Task: estimate the MS0 result for LiRbI₂O₆ [Pm].
Answer: m_e* 0.77 m0

Q: What does BEEF-vdW give for Zr₂LaKO₆ [Imm2] (remark: doubtful)?
A: The m_e* is 1.47 m0.

Task: estimate the LDA result for Ga₂CuAgO₄ [P-6m2].
Answer: m_e* 0.43 m0

Q: What does r2SCAN give for MgCd3SeTe3 [P3m1]?
A: The m_e* is 0.14 m0.

Q: What does r2SCAN give for PbCa₂SrTe₃Se [Pm] (remark: doubtful)?
A: The m_e* is 0.30 m0.

Q: What does AK13 give for Pb₄CdS₅ [Immm]?
A: The m_e* is 0.32 m0.

Task: estimate the optB88-vdW result for CsNbS3 [Amm2].
Answer: m_e* 0.83 m0

Task: estimate the r2SCAN result for Pb₃Pt₄Ti₄Si [Amm2] (remark: doubtful).
Answer: m_e* 1.26 m0

Q: What does r2SCAN give for AlZnPTe [R3m]?
A: The m_e* is 0.35 m0.

Q: What does SG4 give for Cd3Mg2S4Se [R3m]?
A: The m_e* is 0.16 m0.

Q: What does PBEsol give for Ba4S3Se [Pm-3m]?
A: The m_e* is 0.42 m0.

Q: What does r2SCAN give for AgLa2C3O9F [P-6m2] (remark: doubtful: two programs disagree under PBEsol)?
A: The m_e* is 0.82 m0.

Task: estimate the PBEsol result for NaCsSeF₆ [P312].
Answer: m_e* 1.69 m0

Task: estimate the vdW-DF3-opt1 result for BiAsOS₂ [Ima2].
Answer: m_e* 0.35 m0

Task: estimate the HSE06 result for Pb₃Ge₂SeTe₄ [R3m].
Answer: m_e* 0.13 m0

Task: estimate the PBEsol result for AlLiS₂ [R-3m].
Answer: m_e* 0.51 m0

Task: estimate the LDA result for Cd₂MgS₃ [P3m1] (+3.6% equibiaxial strain in (0001)).
Answer: m_e* 0.14 m0

Task: estimate the AM05 result for Cd3Be3S2Se4 [P3m1].
Answer: m_e* 0.17 m0

Q: What does HSE06 give for SnHg₂GeP₄ [I-4]?
A: The m_e* is 0.04 m0.

Task: estimate the mTASK result for NaGeNO [Pmmn].
Answer: m_e* 0.31 m0

Task: estimate the LDA+SOC result for IrNaCs₂Cl₆ [P-3m1] (remark: doubtful).
Answer: m_e* 1.52 m0

Task: estimate the r2SCAN result for SnTiGe₂O₈ [Imm2].
Answer: m_e* 0.77 m0

Task: estimate the HSE06+D3(BJ) result for Sc₃AsS₂Se₄ [Cm].
Answer: m_e* 0.61 m0

Q: What does r²SCAN+D3(BJ)-ATM give for ZnAgSO₄F [C2/c]?
A: The m_e* is 0.45 m0.

Q: What does HLE17 give for SnIn₂SrO₆ [R-3]?
A: The m_e* is 0.41 m0.

Task: estimate the BLYP result for NbAlO₄ [F-43m].
Answer: m_e* 2.52 m0

Q: What does HSE06+D3(BJ) give for GaInTe₂S [Cm]?
A: The m_e* is 0.17 m0.

Q: What does optB88-vdW give for Zn₂GeSiAs₄ [I-4] (remark: doubtful: the gap is so narrow that the bands may be inverted)?
A: The m_e* is 0.02 m0.

Task: estimate the optB88-vdW result for InAlGaP3 [Cc].
Answer: m_e* 0.11 m0

Q: What does WC give for Sr₂SiO₄ [I4/mmm]?
A: The m_e* is 0.54 m0.

Task: estimate the PBEsol result for Ge₅HfN₈ [R-3m].
Answer: m_e* 0.17 m0

Task: estimate the r2SCAN result for InAl₅Ga₂N₈ [Pm].
Answer: m_e* 0.26 m0